Calculated properties

Formula & Space group & System & Method & Remark & Result \\
\hline
Li$_4$SeO$_5$ & C2/c & native lithium interstitial ($\mathrm{Li_{i}}$), in the growth that favours it most & r2SCAN with HSE06 band edges & further charges may be stable & ΔE$_f$(q = +1) with the Fermi energy at the VBM -1.36 eV; ΔE$_f$(q = 0) with the Fermi energy at the VBM 2.24 eV \\
2H-gallium monosulfide & - & gallium monovacancy ($\mathrm{V_{Ga}}$), in the growth that favours it most & r2SCAN+rVV10 with HSE06 band edges & further charges may be stable & ΔE$_f$(q = +1) with the Fermi energy at the VBM 3.28 eV; ΔE$_f$(q = 0) with the Fermi energy at the VBM 2.86 eV; ΔE$_f$(q = -1) with the Fermi energy at the VBM 3.19 eV; ΔE$_f$(q = -2) with the Fermi energy at the VBM 5.67 eV; ΔE$_f$(q = -3) with the Fermi energy at the VBM 7.79 eV \\
zirconium(IV) oxide (ZrO$_2$) & P4$_2$/nmc & palladium incorporated on the zirconium sublattice ($\mathrm{Pd_{Zr}}$), in the growth that favours it most & r2SCAN with HSE06 band edges & - & ΔE$_f$(q = -4) with the Fermi energy at the VBM 16.08 eV \\
Y$_3$Au$_3$Bi$_4$ & I$\bar{4}$3d & native gold interstitial ($\mathrm{Au_{i}}$), in the growth that favours it most & r2SCAN+rVV10 with HSE06 band edges & - & ΔE$_f$(q = +1) with the Fermi energy at the VBM 0.15 eV; ΔE$_f$(q = 0) with the Fermi energy at the VBM 0.89 eV; ΔE$_f$(q = -1) with the Fermi energy at the VBM 2.33 eV \\
CdZnS2 & Pmc21 & N on S's site, site 2b at 0.5 0.35 0.85, in the growth that favours it most & r2SCAN with HSE06 band edges & - & ΔE$_f$(q = +3) with the Fermi energy at the VBM 3.08 eV; ΔE$_f$(q = +2) with the Fermi energy at the VBM 2.93 eV; ΔE$_f$(q = 0) with the Fermi energy at the VBM 3.06 eV; ΔE$_f$(q = -1) with the Fermi energy at the VBM 3.77 eV \\
2H-WSe2 & P63/mmc & Sb on W's site, in the growth that favours it most & r2SCAN+rVV10 with HSE06 band edges & - & ΔE$_f$(q = +1) with the Fermi energy at the VBM 3.56 eV; ΔE$_f$(q = 0) with the Fermi energy at the VBM 3.49 eV; ΔE$_f$(q = -1) with the Fermi energy at the VBM 4.01 eV; ΔE$_f$(q = -2) with the Fermi energy at the VBM 5.39 eV; ΔE$_f$(q = -3) with the Fermi energy at the VBM 7.11 eV \\
CaAgScS$_3$ & P2$_1$/m & scandium-on-calcium antisite ($\mathrm{Sc_{Ca}}$), in the growth that favours it most & r2SCAN with HSE06 band edges & - & ΔE$_f$(q = +2) with the Fermi energy at the VBM 0.74 eV; ΔE$_f$(q = +1) with the Fermi energy at the VBM 0.29 eV; ΔE$_f$(q = 0) with the Fermi energy at the VBM 1.83 eV \\
ZrOS & P213 & Fe on Zr's site, in the growth that favours it most & r2SCAN with HSE06 band edges & - & ΔE$_f$(q = -3) with the Fermi energy at the VBM 10.19 eV; ΔE$_f$(q = -4) with the Fermi energy at the VBM 14.17 eV \\